First-principles data

* VSrKCl6 [P-31c, No. 163]: r²SCAN+SOC V orbital moment for magnetization along the c axis -0.021 μB, V orbital magnetic moment (spin quantization axis along [1 −1 0]) -0.037 μB
* Cs5S3 [I4/m, No. 87]: HSE06 hybrid DFT theoretical VBM–CBM gap 2.42 eV
* RaNpP2O8 [C2/c, No. 15]: r²SCAN+U V/N 13.6 Å3/atom
* Ru2La10Br15 [P-1, No. 2]: r²SCAN+rVV10 largest sphere-integrated spin magnetic moment 0.27 μB
* SnMnCs2Cl6 [Fm-3m, No. 225]: r²SCAN+U+rVV10 shifted to the HSE06 gap n(0) 1.91, high-frequency dielectric constant 3.64, refractive index at a wavelength of 589 nm 1.98, Abbe number (νd) 17, photon energy at which the direct absorption coefficient reaches 1 μm⁻¹ 3.64 eV, theoretical offset of the absorption onset above the band gap 0.26 eV
* GaMoO4F [P4/nmm]: r²SCAN+SOC spin splitting of the valence band 0.00 meV, valence-band spin-splitting constant 0.00 eV Å, spin splitting ΔCB 0.00 meV, coefficient α of the linear-in-k spin splitting in the conduction band 0.00 eV Å
* ZrY2CaO6 [R3, No. 146]: HSE06 hybrid DFT theoretical smallest valence-to-conduction band separation at the same k-point 6.36 eV, bandgap calculated with spin–orbit coupling (SOC) 6.23 eV
* MnV5Cl12 [C2/m]: r²SCAN+U+rVV10 distance to the convex hull 1 meV/atom, density ρ 3.11 g cm⁻³